V_O with 2 N substituting for 2 adjacent O, near the amorphous SiO2/amorphous InGaZnO4 interface, a-InGaZnO4 side of interface 1, d = 1.3 Å
functional: HSE06 hybrid DFT
remark: one site in one model; the defect moves or rebonds away from this site; includes a wider rearrangement of the stack; an unsure charge correction; this method missed its lab check
(+3/+2) charge transition level above the VBM of amorphous InGaZnO4: 1.49 eV

V_O with NH added, near the amorphous Al2O3/amorphous InGaZnO4 interface, a-InGaZnO4 side of interface 2, d = 0.7 Å
functional: HISS
remark: one site in one model; the passivant doesn't stay bonded at the defect; includes a wider rearrangement of the stack; the same calculation in HSE06 missed its lab check
(+2/0) charge transition level above the VBM of amorphous InGaZnO4: 1.96 eV